Crystal & Space group & Functional & Density of states within about 0.4 eV of the Fermi energy [states/eV per atom] \\
\hline
HfZrMo2N4 & C2 & revPBE & 0.366 \\